* InSb-IV (space group Cmcm, No. 63): GAM density of states within about 0.4 eV of the Fermi level 0.358 states/eV per atom